We ran DFT-PBE on MgMn2Ir(100) (Ama2, orthorhombic) (4.5 Å slab) (remark: not the ground state) and found that its surface energy per unit area is 1.34 J m-2.
When TiTaC2 (R-3m) is calculated with DFT-PBEsol, the N(E) within ~0.2 eV of EF is 0.294 states/eV per atom and the average band velocity magnitude at EF is 6.827 10⁵ m/s.
When Zr3WRu2Si3(010) (Amm2, orthorhombic) (17.8 Å slab) is calculated with DFT (r2SCAN), the N(E) within ~0.2 eV of EF is 0.494 states/eV per atom.
We ran DFT-PBEsol on Hf3AlN (Cmcm, orthorhombic) and found that its N(E) within ~0.4 eV of EF is 0.495 states/eV per atom.
We ran DFT (LDA) on the (010) surface of VCrH (Cm) (5.8 Å film) (remark: doubtful: it includes the strain energy of another functional's geometry) and found that its surface energy per unit area is 3.03 J m-2.
When S substituting for Br (site 2 of 2) in CsBrF4 (C2/m, monoclinic) (on 1 of 4 sublattice sites) is calculated with PET-OMat-S (machine-learned potential), the substitution energy E_sub is -0.76 eV.
We ran DFT-PBEsol on In8AlGa3P12 (P1, triclinic) and found that its V/N is 23.5 Å³/atom.
When NaLiGa2Te4 (I-4, tetragonal) is calculated with DFT (r2SCAN) (remark: doubtful: the cell and its end members may not have kept one structure), the enthalpy of mixing ΔH_mix from the I-42d end members LiGaTe2 and NaGaTe2 is 16.21 meV/atom.
When SrEuSi2Ge2 (Imm2, orthorhombic) is calculated with DFT (r2SCAN) (remark: doubtful: it includes the strain energy of another functional's geometry), the E_form is -0.51 eV per atom.
We ran DFT (r2SCAN) on a sheet of SnO and found that its VBM depth below vacuum is 5.66 eV.
When Cu2TlSe2(101) (I4/mmm, tetragonal) (3.7 Å slab) is calculated with PET-MAD-S 1.6 (machine-learned potential), the surface energy per unit area is 0.37 J m-2.
We ran DFT (r2SCAN) on WRuO4(001) (P-42_1m, tetragonal) (17.0 Å slab) and found that its surface energy per unit area is 1.79 J m-2.
We ran vdW-DF on neutral antisite Co on the Ni sublattice in CoNiSi4 (P4/mmm, tetragonal) (24-atom simulation cell) and found that its N(E) within ~0.4 eV of EF is 0.224 states/eV per atom.
We ran DFT-PBE on the (11-20) surface of trigonal BaSi2 (P-3m1) (6.1 Å film) and found that its surface energy per unit area is 0.54 J m-2.
We ran DFT-PBEsol on a neutral vacancy on the Ge sublattice in L21 Ni2ZnGe (32-atom cell, chemical potentials of the pure elements) and found that its ΔEf is 1.72 eV.
When InPdAu3Sn3 (Pm) is calculated with DFT-PBEsol, the E_form is -0.19 eV per atom.
When Al2CO(11-20) (P-6m2, hexagonal) (6.9 Å slab) is calculated with DFT-PBE, the computed minimum direct energy gap is 2.570 eV.
When a neutral vacancy on the Si sublattice in LiNbO3-type MgSiO3 (40-atom simulation cell) is calculated with r2SCAN+D3(BJ)-ATM, the net spin magnetisation per cell is 4 μ_B and the maximum local spin moment is 0.490 μ_B.
We ran DFT (r2SCAN) on a neutral single vacancy in Cu (27-atom cell, chemical potentials of the pure elements) and found that its ΔEf is 1.06 eV. Experiment gives Cu (fcc, Fm-3m) a vacancy formation energy of 1.3 eV (labelled unrelaxed).
We ran DFT (LDA) on a neutral vacancy on the Hg sublattice in HgAlInS2Se2 (C2, monoclinic) (35-atom simulation cell) and found that its computed width of the largest electronic gap close to EF is 1.020 eV and its computed electronic gap between occupied and empty levels is 0.000 eV.
When Al2PAs (P1, triclinic) is calculated with GFN1-xTB (tight binding), the V/N is 21.4 Å³/atom.
We ran HSE06@PBE on the (0001) surface of β-Si3N4 (P63/m) (4.4 Å film) and found that its computed energy band gap is 2.66 eV. When bulk Si3N4 (amorphous) is measured, the band gap is 5.0 eV (298 K).
We ran DFT-PBE on GaSb(110) (8.6 Å slab) (remark: doubtful: it includes the strain energy of another functional's geometry) and found that its surface energy per unit area is 0.47 J m-2.
We ran DFT-PBEsol on Sn substituting for Mo in Mo (Im-3m) (1 in 32) and found that its substitution energy E_sub is 0.43 eV.